Calculated properties

- chlorine atom adsorbed on the clean (110) facet of In₀.₅Ga₀.₅As, adsorbate density 0.69 nm^-2: ωB97M-V//r²SCAN+rVV10 (remark: the same calculation in r2SCAN+rVV10 missed its lab check; the alloy is an ordered stand-in) ΔE_ads (negative means binding) -2.53 eV, E_ads (vs. ½ Cl₂) -1.28 eV
- 3-hexyne adsorbed on amorphous Si3N4 with 4.3 NH2 and 4.3 NH per nm², coverage 0.86 × 10¹⁴ cm⁻², molecular state: RPBE-D3//r²SCAN+rVV10 (remark: not checked against measurements; one small patch, and a learned potential made the glass; the surface is metastable, as it has a lower form; at best metastable, as a reacted form is lower in r2SCAN+rVV10) ΔE_ads (negative means binding) -0.78 eV
- AlMe2Cl adsorbed on Si(111), with one OH on each top Si atom, coverage 0.87 × 10¹⁴ cm⁻², molecular state: rev-vdW-DF2//r²SCAN+rVV10 (remark: not checked against measurements; an idealized termination; counts from the monomer, though the vapour can be largely dimers) ΔE_ads (negative means binding) -1.45 eV
- HMe-amd adsorbed on Ni-terminated δ-Ni2Si(100) (axes b < a < c), HMe-amd: N,N'-dimethylacetamidine: r²SCAN+rVV10//rev-vdW-DF2 (remark: the same calculation in rev-vdW-DF2 missed its lab check) binding energy to the surface (negative if bound) -2.24 eV, formation energy referenced to gas-phase CH₄, NH₃ and H₂ 2.91 eV
- TaCl₅ adsorbate on the (101) surface of α-cristobalite SiO₂ bearing 2.4 Me3SiO– and 2.4 OH groups per nm², coverage 0.61 × 10¹⁴ cm⁻², molecular state: rev-vdW-DF2//r²SCAN+rVV10 (remark: not checked against measurements; distant slab atoms move, so it may depend on the cell's size; one of several forms of this termination) ΔE_ads (negative means binding) -0.63 eV
- cyclo[C(CHCH2)CHCHCHCHCH] adsorbed on Ru(0001) precovered with 2.0 CN per nm², 1.02 nm² surface supercell: r²SCAN+rVV10//rev-vdW-DF2 (remark: the same calculation in rev-vdW-DF2 missed its lab check on clean surfaces) binding energy to the surface (negative if bound) -4.50 eV, change in adsorption energy relative to the clean surface (positive = weaker binding) -0.19 eV
- SiMe2(NMe2)2 adsorbed on diamond(100)-(2×1), with one H on each dimer atom, coverage 0.99 × 10¹⁴ cm⁻², molecular state: HSE06-D3//r²SCAN+rVV10 (remark: not checked against measurements) ΔE_ads (negative means binding) -0.51 eV
- adsorbed HBr on amorphous Al₂O₃ at an OH coverage of 7.2 groups per nm², coverage 0.90 × 10¹⁴ cm⁻², molecular state: RPA@PBEsol//r²SCAN+rVV10 (remark: not checked against measurements; one small patch, and a learned potential made the glass; the surface is metastable, as it has a lower form; at best metastable, as a reacted form is lower in r2SCAN+rVV10) ΔE_ads (negative means binding) -0.29 eV
- Mo(PF3)6 adsorbed on Si-terminated Mo3Si(110): optB88-vdW//rev-vdW-DF2 (remark: the same calculation in rev-vdW-DF2 missed its lab check) binding energy to the surface (negative if bound) -0.70 eV, E_f (vs. Mo(s), HF(g), PH₃(g), H₂(g)) -13.10 eV
- adsorbed HBr on a bare β-Ga₂O₃ (010) surface, coverage 0.73 × 10¹⁴ cm⁻², molecular state: ωB97M-V//r²SCAN+rVV10 (remark: not checked against measurements; the surface is metastable, as it has a lower form; at best metastable, as a reacted form is lower in r2SCAN+rVV10) ΔE_ads (negative means binding) -0.70 eV
- adsorbed cyclo[CH₂CH₂CH₂CH₂CH₂] on the Si-terminated PtSi(011) surface (axes b < a < c): optB88-vdW//rev-vdW-DF2 (remark: the same calculation in rev-vdW-DF2 missed its lab check) binding energy to the surface (negative if bound) -0.53 eV, E_f (vs. CH₄(g), H₂(g)) 2.94 eV
- Co(CO)3(NO) adsorbed on Si-terminated CoSi2(111): r²SCAN+rVV10//rev-vdW-DF2 (remark: the same calculation in rev-vdW-DF2 missed its lab check) binding energy to the surface (negative if bound) -0.46 eV, ΔE_form, energy zero set by solid Co and CH₄, H₂O, NH₃ and H₂ gases 9.59 eV
- Mo(NMe2)4 adsorbed on bare α-MoO3(010), coverage 0.77 × 10¹⁴ cm⁻², molecular state: rev-vdW-DF2//r²SCAN+rVV10 (remark: not checked against measurements; electrons probably enter the slab's conduction band, so it's sensitive to the cell and method) ΔE_ads (negative means binding) -2.81 eV
- adsorbed MoO₂F on Mo(321): r²SCAN+rVV10//rev-vdW-DF2 (remark: the same calculation in rev-vdW-DF2 missed its lab check) binding energy to the surface (negative if bound) -6.66 eV, E_f (vs. Mo(s), HF(g), H₂O(g), H₂(g)) -4.62 eV
- adsorbed H₂O on W(110): optB88-vdW//rev-vdW-DF2 (remark: the same calculation in rev-vdW-DF2 missed its lab check) binding energy to the surface (negative if bound) -0.72 eV
- Ti(NMe2)4 adsorbed on hydroxylated bixbyite Y2O3(111), with 3.1 bridging OH per nm², coverage 0.52 × 10¹⁴ cm⁻², molecular state: RPBE-D3//r²SCAN+rVV10 (remark: not checked against measurements) ΔE_ads (negative means binding) -1.35 eV
- AlMeCl2 adsorbed on amorphous HfO2 with 6.7 OH per nm², coverage 0.84 × 10¹⁴ cm⁻², molecular state: RPBE-D3//r²SCAN+rVV10 (remark: not checked against measurements; partly dissociated, with a bond stretched by over 18%; one small patch, and a learned potential made the glass; counts from the monomer, though the vapour can be largely dimers) ΔE_ads (negative means binding) -2.12 eV
- OH on TiN(111) with θ(O) = 1 ML in the next N lattice positions and θ(H) = 1/3 ML on top of the O, coverage 1.08 × 10¹⁴ cm⁻², molecular state: vdW-DF2 (remark: not checked against measurements; an idealized termination; at best metastable, as a reacted form is lower in r2SCAN+rVV10; a bond of the surface opens) ΔE_ads (negative means binding) -3.63 eV
- Co(Me-amd)2 adsorbed on Co(0001), Me-amd: N,N'-dimethylacetamidinate: rev-vdW-DF2 (remark: this method missed its lab check) binding energy to the surface (negative if bound) -3.46 eV, E_f (vs. Co(s), CH₄(g), NH₃(g), H₂(g)) 7.18 eV
- Al(N(CH₃)₂)2Cl on Al/Ir-terminated IrAl(110): rev-vdW-DF2 (remark: this method missed its lab check) binding energy to the surface (negative if bound) -2.98 eV, ΔE_form, energy zero set by solid Al and CH₄, NH₃, HCl and H₂ gases -0.80 eV
- Ti(N(CH3)2)2Cl2 adsorbed on Al-terminated Al3Ti(110): optB88-vdW//rev-vdW-DF2 (remark: the same calculation in rev-vdW-DF2 missed its lab check) binding energy to the surface (negative if bound) -2.23 eV, ΔE_form, energy zero set by solid Ti and CH₄, NH₃, HCl and H₂ gases -2.49 eV
- BCl₃ on the clean rutile SnO₂(110) surface, coverage 0.78 × 10¹⁴ cm⁻², molecular state: HSE06-D3//r²SCAN+rVV10 (remark: not checked against measurements; depends on the slab's thickness; at best metastable, as a reacted form is lower in r2SCAN+rVV10) ΔE_ads (negative means binding) -1.19 eV
- CH2CHNH2 adsorbed on Ni/Si-terminated NiSi(010) (axes b < a < c): rev-vdW-DF2 (remark: this method missed its lab check) binding energy to the surface (negative if bound) -2.40 eV, formation energy referenced to gas-phase CH₄, NH₃ and H₂ 0.39 eV
- TaCl₅ on (2×1) Si₀.₅Ge₀.₅(100) with the dimer dangling bonds saturated by chlorine, one Cl per dimer atom, coverage 0.82 × 10¹⁴ cm⁻², molecular state: r²SCAN+rVV10 (remark: not checked against measurements; one random arrangement of the alloy) ΔE_ads (negative means binding) -0.45 eV
- CO* on Ir(111) at a CO precoverage of 5.8 nm⁻², 1.03 nm² surface supercell: rev-vdW-DF2 (remark: this method missed its lab check on clean surfaces) binding energy to the surface (negative if bound) -1.96 eV, change in adsorption energy relative to the clean surface (positive = weaker binding) 0.22 eV
- SF6 adsorbed on bare Rh(111), coverage 1.01 per nm², intact: rev-vdW-DF2 (remark: the same calculation in r2SCAN+rVV10 missed its lab check; at best metastable, as a reacted form is lower in r2SCAN+rVV10) ΔE_ads (negative means binding) -0.20 eV
- Al(CH₃)₂F on the Al-terminated (110) surface of Al₃Ta: optB88-vdW//rev-vdW-DF2 (remark: the same calculation in rev-vdW-DF2 missed its lab check) binding energy to the surface (negative if bound) -1.54 eV, E_f (vs. Al(s), CH₄(g), HF(g), H₂(g)) -1.88 eV
- SiH₄ on the clean rutile TiO₂(110) surface, coverage 0.87 × 10¹⁴ cm⁻², molecular state: RPBE-D3//r²SCAN+rVV10 (remark: not checked against measurements; depends on the slab's thickness; at best metastable, as a reacted form is lower in r2SCAN+rVV10) ΔE_ads (negative means binding) -0.44 eV
- iPrOH adsorbed on bare Ge(100), with buckled dimers (p(2×2)), coverage 0.78 × 10¹⁴ cm⁻², molecular state: HSE06-D3//r²SCAN+rVV10 (remark: the same calculation in r2SCAN+rVV10 missed its lab check) ΔE_ads (negative means binding) -1.04 eV
- HfCl4 adsorbed on 4H-SiC(000-1), with one H on each top C atom, coverage 1.02 per nm², intact: rev-vdW-DF2//r²SCAN+rVV10 (remark: not checked against measurements) ΔE_ads (negative means binding) -0.37 eV
- AlH3(N(CH3)3) adsorbed on Ni(111): r²SCAN+rVV10//rev-vdW-DF2 (remark: the same calculation in rev-vdW-DF2 missed its lab check) binding energy to the surface (negative if bound) -3.25 eV, E_f (vs. Al(s), CH₄(g), NH₃(g), H₂(g)) -0.33 eV
- SiH2F2 adsorbed on Si-terminated MnP-type RhSi(011) (axes b < a < c): r²SCAN+rVV10//rev-vdW-DF2 (remark: the same calculation in rev-vdW-DF2 missed its lab check; some starts fell apart, so it may be short-lived) binding energy to the surface (negative if bound) -0.67 eV, formation energy referenced to gas-phase HF, SiH₄ and H₂ -3.28 eV